Calculated properties

Within MACE-MPA-0 (machine-learned potential), HfZr2SiO8 in P-42m is found to have a C44 of 69.96 GPa, a Poisson's ratio (Voigt–Reuss–Hill average) of 0.344, a longitudinal sound velocity v_l (polycrystalline) of 7.270 km/s, a polycrystalline shear wave velocity of 3.545 km/s and an elastic Debye temperature θ_D of 535.0 K.

Rb2SrSe2O8 in R-3m, #166 was studied in MACE-MPA-0 (machine-learned potential), where its C44 equals 16.28 GPa, its Poisson's ratio (Voigt–Reuss–Hill average) equals 0.360, its longitudinal sound velocity v_l (polycrystalline) equals 3.313 km/s, its polycrystalline shear wave velocity equals 1.551 km/s and its elastic Debye temperature θ_D equals 201.1 K.

Within PET-OMat-S+D3(BJ) (machine-learned potential), InAl5AsSb5 in P3m1, #156 is found to have a C44 of 24.20 GPa, a Poisson's ratio (Voigt–Reuss–Hill average) of 0.281, an empirical Vickers hardness estimate of 4.163 GPa, a longitudinal sound velocity v_l (polycrystalline) of 4.509 km/s, a polycrystalline shear wave velocity of 2.488 km/s and an elastic Debye temperature θ_D of 268.7 K.

Within MACE-MPA-0 (machine-learned potential), LaIr2Al3 in P6/mmm, #191 is found to have a C44 of 62.72 GPa, a Poisson's ratio (Voigt–Reuss–Hill average) of 0.293, a longitudinal sound velocity v_l (polycrystalline) of 4.650 km/s, a polycrystalline shear wave velocity of 2.518 km/s and an elastic Debye temperature θ_D of 316.9 K.

Mn2Co in P-3m1 was studied in SevenNet-l3i5 (machine-learned potential) (remark: doubtful), where its C44 equals 26.62 GPa, its Poisson's ratio (Voigt–Reuss–Hill average) equals 0.349, its longitudinal sound velocity v_l (polycrystalline) equals 5.691 km/s, its polycrystalline shear wave velocity equals 2.740 km/s and its elastic Debye temperature θ_D equals 411.1 K.

CaPd2GeSi in I4mm, #107 was studied in MACE-MPA-0 (machine-learned potential), where its C44 equals 36.76 GPa, its Poisson's ratio (Voigt–Reuss–Hill average) equals 0.337, its longitudinal sound velocity v_l (polycrystalline) equals 4.526 km/s, its polycrystalline shear wave velocity equals 2.242 km/s and its elastic Debye temperature θ_D equals 284.1 K.

Hf2Ti3Rh in R-3m, #166 was studied in SevenNet-l3i5 (machine-learned potential), where its C44 equals 26.14 GPa, its Poisson's ratio (Voigt–Reuss–Hill average) equals 0.386, its longitudinal sound velocity v_l (polycrystalline) equals 4.304 km/s, its polycrystalline shear wave velocity equals 1.857 km/s and its elastic Debye temperature θ_D equals 237.7 K.

BeCdZn2Se4 in R3m, #160 was studied in MACE-MPA-0 (machine-learned potential), where its C44 equals 17.76 GPa, its Poisson's ratio (Voigt–Reuss–Hill average) equals 0.325, its longitudinal sound velocity v_l (polycrystalline) equals 4.155 km/s, its polycrystalline shear wave velocity equals 2.117 km/s and its elastic Debye temperature θ_D equals 246.3 K.